GaN, Si substitutional on N, charge 0, Cs but nearly C3v symmetry, local vibrational mode: the highest of 3, mainly a stretch of Ga-Si, in a phonon gap
functional: DFT-r2SCAN
remark: its lab check passed, but had no case like this
harmonic wavenumber ν̃: 493 cm-1
harmonic vibrational frequency with silicon-30 substituted for the defect's silicon-28 atom: 481 cm-1

2×1 Si(001) surface (clean except at the reaction site), band of the Ge-H stretch of GeH bonded to Ge and two Si (2 modes per cell) at the reacting site before the step H* + H* → H2(g) (at the two atoms of one dimer (Ge-H and Ge-H)), slab model with a cell area of 2.4 nm²
functional: r2SCAN+rVV10
ω_harm (intensity-weighted mean): 2079 cm-1
anharmonic frequency (Morse estimate): 1998 cm-1
harmonic wavenumber after deuteration (H → D): 1480 cm-1

gaseous ZnH(OH)⁻, doublet, anion of: hydrido(hydroxo)zinc
functional: ωB97X-D3(BJ)
remark: the ion is at best metastable
harmonic wavenumber of normal mode 1 of 6 in order of increasing frequency: 332 cm-1
harmonic wavenumber of normal mode 2 of 6 in order of increasing frequency: 365 cm-1
harmonic wavenumber of normal mode 3 of 6 in order of increasing frequency: 525 cm-1
harmonic wavenumber of normal mode 4 of 6 in order of increasing frequency: 722 cm-1
harmonic wavenumber of normal mode 5 of 6 in order of increasing frequency: 1560 cm-1
harmonic wavenumber of normal mode 6 of 6 in order of increasing frequency: 3897 cm-1

amorphous SiO2 with 4.1 OH per nm², band of the Si-H stretch of SiH3 bonded to O (the higher in wavenumber of 2 such; 2 modes per cell) at the reacting site after the step O-H* + SiH3(NiPr2) → O-SiH3* + HNiPr2, 1.5 nm² cell
functional: DFT-PBEsol
remark: such values missed their lab check in r2SCAN+rVV10; one small patch, and a learned potential made the glass; the product may have lower forms
ω_harm (intensity-weighted mean): 2188 cm-1